beta-HgCu2I4 by r2SCAN+rVV10 → density ρ 6.18 g/cm^3, formation energy with respect to competing phases 5 meV/atom, atomisation energy per atom 2.36 eV atom⁻¹ [observed: density = 6.009 g/cm³]
FeYO2 (space group R-3m) by r2SCAN+U → density ρ 4.67 g/cm^3, formation energy with respect to competing phases 218 meV/atom
YCo3H2 (space group R-3m) by r2SCAN → density ρ 6.89 g/cm^3, formation energy with respect to competing phases 201 meV/atom, atomisation energy per atom 4.03 eV atom⁻¹, electronic DOS g(EF) 0.27 per eV per atom
BiLiO3 (space group R3c) by r2SCAN → density ρ 7.58 g/cm^3, formation energy with respect to competing phases 9 meV/atom, atomisation energy per atom 3.81 eV atom⁻¹